At the a collision-limit estimate on r2SCAN-D4//PBE0-D3(BJ) level, the gas-phase reaction Si(OH)(OtBu)3 → Si(OtBu)3 + OH (remark: not checked against measurements) shows a log10 of an upper bound on the high-pressure rate constant in s⁻¹ (200 °C) of -42.0, a log10 of an upper bound on the high-pressure rate constant in s⁻¹ (300 °C) of -31.5 and a log10 of an upper bound on the high-pressure rate constant in s⁻¹ (400 °C) of -24.1.

According to ωB97M-V/SMD//B3LYP-D4 with no outer waters, aqueous [Ga(HO2)(H2O)5]²⁺ (octahedral, singlet, ligand bound by 1 O, protonated at O; ligand, in any protonation state: peroxide) has a HOMO energy of -10.285 eV, a LUMO energy (may be a diffuse state) of 0.216 eV, a continuum solvation energy of -998.5 kJ/mol and a dipole moment (about the center of mass) of 9.33 D.

According to HSE06 ΔSCF, an O atom (bonded to 1 Al at 1.80 Å and 2 Hf at 2.10 to 2.13 Å; 2.5 Å into the amorphous HfO2 from the SiO2/HfO2 interface nearest the channel's lower face) in a stack of Al-incorporated HfO2/SiO2 on Si(001) (remark: atoms' shifts narrowly missed their lab check; one small model of the interface; includes this model's interface dipole) has a core-level O 1s binding-energy shift (relative to the mean line inside the amorphous SiO2 on the channel's upper face) of -0.15 eV.

At the RPBE on r2SCAN+rVV10 geometries level, a short-circuited TaC(111)/Al0.75Sc0.25N(0001)/TaC(111) capacitor with a wurtzite film and C-terminated electrodes (8-cation-layer film, minority cations ordered in zigzag chains, NaCl-type TaC electrodes strained to the film's lattice, monodomain, sharp interfaces) (remark: the same calculation in HSE06 missed its lab check) shows an electron barrier (interface that the polarization points away from) of 1.90 eV, an electron barrier (interface that the polarization points toward) of 2.60 eV, a hole barrier (interface that the polarization points away from) of 1.94 eV and a hole barrier (interface that the polarization points toward) of 1.23 eV.

According to r2SCAN+rVV10, the reaction [C6H6N]* + Zr(NMe2)4 → NMe2* + [C6H6N]Zr(NMe2)3* (Zr(NMe2)4 = tetrakis(dimethylamido)zirconium) at a full inhibitor layer of aniline (bound by aniline → C6H6N* + ½ H2; 4.5 per nm²), less one molecule per cell, on pristine TiN(100) (cell footprint 1.78 nm²) (remark: not checked against measurements; a product has no bond to the surface, and might desorb; other bonds change too) has a reaction energy (from the separated reactants to the adsorbed products) of -0.05 eV.

According to B3LYP-D4/C-PCM with no outer waters, the aqueous species B(HPO4)(OH)2⁻ (trigonal planar, singlet, ligand bound by 1 phosphoryl O, protonated at phosphoryl O; ligand, in any protonation state: phosphate) has a highest harmonic wavenumber of 3809 cm-1.

According to PBEsol on r2SCAN+rVV10 geometries, a free-standing (111) film of 5 cation layers cut from monoclinic (P21/c) ZrO2 (with 6 H2O taken up on each face per 49 Å² cell) (remark: not checked against measurements) has an energy relative to the bulk monoclinic (P21/c) phase and free H2O at 0 K of -228.1 meV per cation.

At the HSE06 level, Pd_i in alpha-quartz silicon(IV) oxide (each chemical potential set to the energy per atom of the pure element) (remark: a lower state may be missing; a hybrid suits this metal reservoir poorly; not checked against measurements) shows a formation energy with Fermi level in mid gap of 3.20 eV, a most stable charge with Fermi level in mid gap of 1 e, a formation energy with Fermi level at valence band top (charge +2) of -1.71 eV, a formation energy with Fermi level at valence band top (charge +1) of -0.71 eV, a formation energy with Fermi level at valence band top (charge 0) of 3.63 eV and a formation energy with Fermi level at valence band top (charge -1) of 10.46 eV.

At the r2SCAN+rVV10 level, w-Al0.67Sc0.33N:Y with Y at 8.33% of cation sites ((0001) monodomain film, in-plane biaxial strain +2%, a single quasi-random Al28Sc16Y4N48 configuration) (remark: not checked against measurements) shows an elastic constant C11 of 266 GPa, an elastic constant C12 of 141 GPa, an elastic constant C13 of 130 GPa, an elastic constant C33 of 155 GPa and an elastic constant C44 of 111 GPa.

According to r2SCAN on r2SCAN+rVV10 geometries, a Pca2_1 Hf0.5Zr0.5O2 (101) slab in vacuum (8 cation layers) (polar axis c, Hf and Zr in alternate planes, at -3% biaxial strain, bare, faces named by its polarization as cut) (remark: not checked against measurements; the film left that phase as it relaxed, and what it became depends on the search) has an excess energy per surface area (mean of both faces, relative to the equally strained crystal) of 1.770 J/m², an energy relative to the bulk monoclinic (P21/c) phase without strain of 623.4 meV per cation and a vacuum level at the polarization's positive face minus that at its negative face of -0.18 eV.

According to r2SCAN with spin–orbit coupling, Li2Sr3 (P42/mnm) (r2SCAN structure) (remark: the structure isn't fully relaxed) has a product ρλ of resistivity and mean free path (constant mean free path, along a) of 34.6 ×10⁻¹⁶ Ω m², a product ρλ of resistivity and mean free path (constant mean free path, along c) of 31.2 ×10⁻¹⁶ Ω m² and a product ρλ of resistivity and mean free path (constant mean free path, from the conductivity's mean over directions) of 33.4 ×10⁻¹⁶ Ω m².

At the r2SCAN on PBEsol geometries level, random vacancies on the Nb sublattice of niobium disilicide (P6222) (17% of Nb sites, equivalent to 5.8 per 100 total lattice sites) shows a rough share of the projected density of states at the Fermi level (on Nb) of 76 % and a rough share of the projected density of states at the Fermi level (on Si) of 24 %.

At the r2SCAN+rVV10 level, SiMe3Cl adsorbed on diamond(100)-(2×1), with one H on each dimer atom (coverage 0.99 per nm², intact) shows a shortest nonbonded distance from adsorbate Cl to surface H of 2.89 Å.

According to PBEsol, an anatase TiO2 supercell of 8 formula units with 2 Sb substituting for Ti and 2 N for O (minimum-energy configuration among those sampled, fully optimized, Pm symmetry, axes as in undistorted anatase, ordered a ≤ b) (remark: the same calculation in PBEsol on the r2SCAN+rVV10 structure missed its lab check) has an optical permittivity along a of 6.88, an optical permittivity along b of 6.11 and an optical permittivity along c of 6.45.

According to harmonic transition-state theory on r2SCAN+rVV10//rev-vdW-DF2, Mo(CH2CHCH2)(CO)* dissociation into Mo(CO)* and CH2CHCH2* on Mo(111) (remark: the same calculation in rev-vdW-DF2 missed its lab check on barriers; the saddle has no imaginary mode on a rigid slab; DFT didn't follow the whole path) has a log10 of the forward rate constant in s⁻¹ (200 °C) of 6.7, a log10 of the forward rate constant in s⁻¹ (300 °C) of 7.8, a log10 of the forward rate constant in s⁻¹ (400 °C) of 8.6 and a log10 of the backward rate constant in s⁻¹ (300 °C, per site at unit coverages) of 10.3.

At the LC-ωPBE-D3(BJ)/SMD//B3LYP-D4 level, the aqueous cleavage of the Zn-O bond of Zn(OH)(H2O)2-OZn(OH)(H2O)2 (a cluster model of an oxide of In, Ga, Zn or Sn, such as IGZO or ITO) by two HF (with 3 extra waters treated explicitly, 1 mol L⁻¹ preassembled etchant, metal first coordinates the incoming group) (remark: this method missed its lab check; the change with temperature is unreliable; the metal has fewer neighbors than in many solids, so may react far more easily than its film; the metal may hold too few waters; ωB97M-V's barriers on metals are below measured ones; forms with a further bridge, which can be much lower, were left out) shows a log10 of the Eyring rate per bond in s⁻¹ (80 °C, 1 mol/L of preassociated etchant) of 7.2.